Simulation summary

Compound  Space group  System  Method  Remark  Result  measured
Mo2SnN (molybdenum tin nitride)  No. 194  -  r2SCAN+SOC  -  volume per atom 14.8 Å3/atom  -
ScZn2SbS6  No. 146  -  DFT-PBEsol  -  Debye temperature from elastic constants 309.8 K  -
ZrMoN  P4/nmm  -  PET-MAD-S 1.6 (machine-learned potential)  -  volume per atom 13.5 Å3/atom  -
Cu2ZrP2 (copper zirconium phosphide)  No. 164  -  WC  -  density of states within about 0.2 eV of the Fermi energy 0.142 states/eV per atom  -
FeP (iron phosphide)  No. 109  -  DFT-r2SCAN  doubtful; without LO-TO splitting  top zone-centre optical mode 410 cm^-1  -
1T-PtS2  -  +2.25% [1-100]/[0001] shear strain  MACE-MPA-0+D3(BJ) (machine-learned potential)  -  energy difference ΔE with respect to the unstrained lattice 0.405 meV per atom; shear stress component 0.302 GPa  -
PtMn  P4/mmm  +1.6% uniaxial strain along [001], other dimensions held  MVS  doubtful: the run may have ended in a false, metastable or unconverged electronic or spin state  density of states within about 0.4 eV of the Fermi energy 0.343 states/eV per atom; maximum local spin moment 4.122 μ_B  unstrained PtMn (P4/mmm): ordered moment = 4.3 μB (for Mn, atomically ordered)
Y2AgP2O  No. 12  -  DFT-HSE06  -  computed minimum direct band gap 0.424 eV; reciprocal of the direction-averaged inverse hole effective mass 0.380 m0  -
VInF3 (vanadium indium fluoride)  No. 221  -1% equibiaxial strain in (111)  DFT-r2SCAN  -  highest Gamma-point phonon wavenumber of the calculated cell 503.8 cm^-1; maximum local spin moment 2.409 μ_B; energy difference ΔE with respect to the unstrained lattice 0.689 meV per atom; average in-plane stress (tensile positive) -0.757 GPa  -
ZnHfN2 (zinc hafnium nitride)  No. 166  -  SOGGA  doubtful  effective mass of electrons 0.47 m0  -
Li4AgAu3Se4 (lithium silver gold selenide)  No. 12  -  DFT-PBEsol  -  lowest q = 0 optical phonon frequency ν_opt (minus sign if imaginary) -32.23 cm^-1; average ε_∞ 6.911; isotropically averaged refractive index n(λ → ∞) 2.629  -
Ca2CdO3 (calcium cadmium oxide)  No. 71  -  DFT-HSE06  -  computed E_gap 2.15 eV  -
InGaAs2 (indium gallium arsenide)  No. 160  -  GFN1-xTB (tight binding)  -  volume per atom 25.2 Å3/atom  -
CrCdInF6 (chromium cadmium indium fluoride)  No. 149  -  DFT-HSE06  -  magnetic moment 0.33 μB per atom  -
L12 TaRh3  -  -1.2% strain applied along the [110] axis  DFT-r2SCAN  -  lowest q = 0 optical phonon frequency ν_opt (minus sign if imaginary) 124.7 cm^-1  -
Pd6In3Hf2Ga intermetallic  No. 65  -  SevenNet-0 (machine-learned potential)  -  formation energy -0.63 eV per atom  -